DFT results

formula & method & result \\
\hline
O_ads on Cu(111) covered with one monolayer of Ir (strain = +4.2%) & PET-MAD (a learned potential) & adsorption energy E_ads of O at 1/4 monolayer -3.26 eV; differential Ead of O (θ from 1/4 to 1/2 ML) -2.47 eV; adsorption energy of oxygen on increasing the coverage from 1/2 to 1 ML -0.576 eV; ω⊥ of adsorbed O at θ = 1/4 ML 579 cm-1 \\
chemisorbed O on 1 ML of Pt on Rh-covered Ru(0001) strained by +6% & PET-MAD (a learned potential) & adsorption energy E_ads of O at 1/4 monolayer -2.15 eV; differential Ead of O (θ from 1/4 to 1/2 ML) -1.58 eV; adsorption energy of oxygen on increasing the coverage from 1/2 to 1 ML -0.502 eV; ω⊥ of adsorbed O at θ = 1/4 ML 390 cm-1 \\
O* on the Al monolayer of Al/Os/Pd(111) & HSE06 (our DFT code) & adsorption energy E_ads of O at 1/4 monolayer -4.56 eV; differential Ead of O (θ from 1/4 to 1/2 ML) -4.63 eV; change in work function at a coverage of 1/4 monolayer 0.40 eV \\
Mo Σ3(112) grain boundary with vacancies at both the loose site and the tight site (4-fold supercell) & r2SCAN (CP2K, on a learned potential's structure, transmission mesh ang: 180) & resistance-area product 0.8812 fΩ m² \\
O adsorbed on the Ta/Nb/Ta(110) sandwich structure & the mean of r2SCAN and BEEF-vdW & adsorption energy E_ads of O at 1/4 monolayer -5.05 eV; change in work function at a coverage of 1/4 monolayer -0.32 eV; swap energy of the two topmost layers of the oxygen-covered surface -0.12 eV/atom \\
O* on -3%-strained Pt_ML/Ir/Pt(111) & r2SCAN (VASP, four layers) & adsorption energy E_ads of O at 1/4 monolayer -0.84 eV; differential Ead of O (θ from 1/4 to 1/2 ML) -0.2 eV; change in work function at a coverage of 1/4 monolayer 0.34 eV; ω⊥ of adsorbed O at θ = 1/4 ML 504 cm-1 \\
As-doped a-Ti0.50Si0.50/Si contact (sample 4, dopant on Si site 5 in the film, coordination 7 Ti + 1 Si) & HSE06 (our DFT code, unrelaxed) & segregation energy ΔE_seg vs. bulk -0.853 eV; change in electron Schottky barrier height -0.120 eV \\
oxygen on a monolayer of Pd on Ru(0001) at +1% strain & PET-MAD (a learned potential) & adsorption energy E_ads of O at 1/4 monolayer -1.81 eV; differential Ead of O (θ from 1/4 to 1/2 ML) -1.13 eV; adsorption energy of oxygen on increasing the coverage from 1/2 to 1 ML 0.106 eV; ω⊥ of adsorbed O at θ = 1/4 ML 455 cm-1 \\
Sb_Si defect coordinated to 1 Ti and 4 Si at site 1 in plane 2 of Si/a-Ti0.50Si0.50 junction sample 11 & r2SCAN (VASP, relaxed) & segregation energy ΔE_seg vs. bulk -0.59 eV; change in electron Schottky barrier height -0.115 eV; V_doped − V_undoped 9.00 Å^3 \\
Σ27(115) CSL boundary in rhodium with F substituted for both the loosely packed and the tightly packed Rh atom & r2SCAN & per-defect segregation energy -1.64 eV; GB energy -1.39 J/m2; excess volume 1.73 Å; resistance-area product 0.7684 fΩ m² \\
B_Ge substitutional defect with 3 Ti, 1 Ge and 2 Si nearest neighbors at site 3 in plane 1 of Si0.5Ge0.5/a-Ti0.62(Si,Ge)0.38 interface sample 3 & a tunnelling model on r2SCAN (VASP, relaxed) & log₁₀[ρc/(Ω cm²)] -9.09 \\
Ru Σ7(0001) twist GB + vacancy (small-volume site) & PET-MAD (a learned potential) & per-defect segregation energy -0.718 eV; excess volume 0.326 Å \\
Si(OH)2 + H3Si–OH insertion reaction & r2SCAN (PySCF) & E(separated reactants) − E(complex) 11.47 kJ/mol; insertion barrier relative to separated reactants 13.79 kJ/mol; net energy change from reactants to products -165.56 kJ/mol \\
Σ17(410) Cu GB with C_i at site 2 and C_Cu at the loose site & PET-MAD (a learned potential) & per-defect segregation energy -0.975 eV; GB energy -0.23 J/m2; excess volume 1.02 Å \\
O adsorbed on the Ti/Pt/Ti(0001) sandwich structure & PET-MAD (a learned potential) & adsorption energy E_ads of O at 1/4 monolayer -7.22 eV; differential Ead of O (θ from 1/4 to 1/2 ML) -7.03 eV; adsorption energy of oxygen on increasing the coverage from 1/2 to 1 ML -6.37 eV; ω⊥ of adsorbed O at θ = 1/4 ML 464 cm-1 \\
second configuration of the Σ3(111) grain boundary in copper with interstitial oxygen at site 1 (9-fold cell) & LDA (CP2K, unrelaxed, minimal basis) & resistance-area product 0.3113 fΩ m² \\
As replacing Ge at site 5 of an amorphous Ti0.33(Si,Ge)0.67 film in contact with Si0.5Ge0.5 (sample 2, coordination: 5 Ti, 1 Ge, 1 Si) & r2SCAN & V_doped − V_undoped 0.935 Å^3; residual energy following removal of the dopant impurity 2e-05 eV; magnitude of the volume change remaining once the dopant is removed 0.038 Å^3 \\
Σ5(210) grain boundary in Cu with S in hole 1 and its tight atom taken out, in a 2-fold cell & r2SCAN (our DFT code, on a learned potential's structure) & resistance-area product 0.6999 fΩ m² \\
O* on the Ti monolayer of Ti/Rh/Sc(0001) & PET-MAD (a learned potential) & adsorption energy E_ads of O at 1/4 monolayer -6.80 eV; differential Ead of O (θ from 1/4 to 1/2 ML) -6.68 eV; adsorption energy of oxygen on increasing the coverage from 1/2 to 1 ML -6.08 eV; ω⊥ of adsorbed O at θ = 1/4 ML 433 cm-1 \\
oxygen on a monolayer of V on Mo on V(110) at +2% strain & HSE06 (our DFT code) & adsorption energy E_ads of O at 1/4 monolayer -5.84 eV; differential Ead of O (θ from 1/4 to 1/2 ML) -4.91 eV; adsorption energy of oxygen on increasing the coverage from 1/2 to 1 ML -3.73 eV; change in work function at a coverage of 1/4 monolayer -0.20 eV \\
P migration along the Si⁰–Si²⁺–CH2 path (CH2 replacing O) at the Si(111)/SiO2 interface under -3.1% strain (model A, entry 60: Si–Si = 2.39 Å, Si–O–Si = 147°) & PET-MAD (a learned potential) & reaction energy of the hop 0.953 eV; migration energy 1.10 eV \\
elementary boron diffusion step along Sn–O–C at the interface of SiO2 with Si(001) (model B, strained by -1.2%, substitutional tin at Si²⁺ and carbon at Si³⁺, crossing bridge 19 with a Si–O–Si bond angle of 148 degrees) & PET-MAD (a learned potential) & formation energy E_f relative to the atom in bulk crystalline Si 2.09 eV; reaction energy of the hop -1.11 eV \\
N jump across Si(II)-O-Si(III) bridge no. 31 (bond angle 172°) of a rough SiO2/Si(001) interface at a strain of +6.0% & PET-MAD (a learned potential) & reaction energy of the hop 1.12 eV; migration energy 1.31 eV \\
monolayer Rh/Ru(0001) surface with oxygen adsorbed from 30 L of O2 at 200 K & kinetic Monte Carlo on the mean of r2SCAN and BEEF-vdW & θO 0.35 ML \\